Simulation summary

* cassiterite (SnO2), point defect V_O, charge +2, atom: Sn with 5 O at 1.97 to 2.05 Å, 2.3 Å from the defect: r2SCAN ΔSCF (remark: such values missed their lab check, which had only other elements) ΔBE(Sn 3d) vs. defect-free bulk 1.16 eV, initial-state contribution to the Sn 3d core-level shift relative to the perfect crystal 1.24 eV, screening contribution to the Sn 3d binding-energy shift with respect to the pristine crystal -0.08 eV
* Ge, Si_Ge-Sn_Ge complex, at the measured lattice, charge 0, atom: Sn with 1 Si at 2.55 Å and 3 Ge at 2.58 Å, part of the defect: r2SCAN ΔSCF (remark: such values missed their lab check, which had only other elements; one k-point can split like atoms by about 0.3 eV) ΔEB(Sn 3d) relative to Sn_Ge (q = 0) 0.00 eV, initial-state contribution to the Sn 3d core-level shift relative to substitutional Sn on the Ge site in charge state 0 -0.01 eV, final-state contribution to the Sn 3d core-level shift relative to Sn on the Ge site in charge state 0 0.01 eV
* Si, As_Si-Sn_Si complex, charge +1, atom: Sn with 3 Si at 2.53 Å and 1 As at 2.61 Å, part of the defect: PBEsol ΔSCF on r2SCAN geometries (remark: such values missed their lab check, which had only other elements; one k-point can split like atoms by about 0.3 eV) ΔEB(Sn 3d) relative to Sn_Si (q = 0) 0.63 eV
* monoclinic InGaZnO4 (space group P2/m, no. 10), Al_Ga-Sn_In complex, Ga and Zn ordered in rows, charge +1, on the In site with 6 O at 2.17 to 2.23 Å, atom: Sn with 6 O at 2.08 to 2.14 Å, part of the defect: r2SCAN ΔSCF (remark: such values missed their lab check, which had only other elements) ΔEB(Sn 3d) relative to Sn_Ga (q = +1) -0.29 eV, initial-state contribution to the Sn 3d core-level shift relative to substitutional Sn on the Ga site in charge state +1 -0.26 eV, final-state contribution to the Sn 3d core-level shift relative to Sn on the Ga site in charge state +1 -0.03 eV